Simulation summary

According to PBE, Ga$_{4}$Sb$_{3}$Bi in P$\bar{4}$m2, tetragonal has a density of 5.747 g/cm³, a mean NN distance of 2.708 Å, a unit cell dimension a of 4.441 Å, a unit-cell parameter c of 12.50 Å and a Sb-site bond length averaged over the 4 nearest neighbours of 2.701 Å. At the MACE-MPA-0 (machine-learned potential) level, LaFe4Sb12 in Im-3 shows a cell volume per atom of 22.4 A^3/atom.